DFT results

With r2SCAN, we obtain for BaPd2Ge2 (No. 129) an interband contribution to ε2 at 0.5 eV of 50, an interband contribution to ε2 at 0.75 eV of 53, an interband contribution to ε2 at 1 eV of 38, an interband contribution to ε2 at 1.25 eV of 20, an interband contribution to ε2 at 1.5 eV of 23 and an interband contribution to ε2 at 2 eV of 9.7.
Calculations on Hf5B6 (No. 65) with r2SCAN yield an interband contribution to ε2 at 3 eV of 11 and an interband contribution to ε2 at 5 eV of 9.4.
With r2SCAN, we obtain for ordered SrPd2In1.5Ga0.5 (No. 115) an interband contribution to ε2 at 0.5 eV of 94, an interband contribution to ε2 at 0.75 eV of 60, an interband contribution to ε2 at 1 eV of 35, an interband contribution to ε2 at 1.25 eV of 24, an interband contribution to ε2 at 1.5 eV of 18 and an interband contribution to ε2 at 2 eV of 8.5.
Calculations on La5PdGa4 (No. 123) with r2SCAN yield an interband contribution to ε2 at 3 eV of 9.6 and an interband contribution to ε2 at 5 eV of 7.6.
Calculations on Hf3Pt2Al4 (No. 12) with r2SCAN yield an interband contribution to ε2 at 0.5 eV of 55, an interband contribution to ε2 at 0.75 eV of 45, an interband contribution to ε2 at 1 eV of 29, an interband contribution to ε2 at 1.25 eV of 26, an interband contribution to ε2 at 1.5 eV of 23 and an interband contribution to ε2 at 2 eV of 19.
Calculations on PtBi2Se (No. 166) with r2SCAN+rVV10 yield an interband contribution to ε2 at 3 eV of 14 and an interband contribution to ε2 at 5 eV of 3.9.
With r2SCAN, we obtain for HfAuZn2 (No. 63) an interband contribution to ε2 at 0.5 eV of 39, an interband contribution to ε2 at 0.75 eV of 35, an interband contribution to ε2 at 1 eV of 32, an interband contribution to ε2 at 1.25 eV of 33, an interband contribution to ε2 at 1.5 eV of 29 and an interband contribution to ε2 at 2 eV of 20.
Calculations on MgCuAu2 (No. 123) with r2SCAN yield an interband contribution to ε2 at 0.5 eV of 44, an interband contribution to ε2 at 0.75 eV of 14, an interband contribution to ε2 at 1 eV of 9.3, an interband contribution to ε2 at 1.25 eV of 7.0, an interband contribution to ε2 at 1.5 eV of 6.3 and an interband contribution to ε2 at 2 eV of 7.0.